First-principles data

crystal; space group; case; theory; E_surf [J/m²]
Au1 Ba1 Mg11(011); C2/m, No. 12; -; DFT (r2SCAN); 0.8
Ruddlesden–Popper Ba3Zr2O7(001); -; -; r2SCAN+rVV10; 0.7
ZrGe4O10; P-1; (-112) surface; DFT (r2SCAN); 1.1
In3 O6 V1(12-32); R-3, No. 148; -; DFT (r2SCAN); 1.1
anti-Th3P4-type Y4Sb3(100); -; -; r2SCAN+rVV10; 1.1
Ag7Te2Br3; Cmc21; (100) surface; DFT (r2SCAN); 0.1
Ca3 Ge2 O7(100); Cmc2_1, No. 36; -; DFT (r2SCAN); 0.9
TlAgS; Pnma; (100) surface; DFT (r2SCAN); 0.2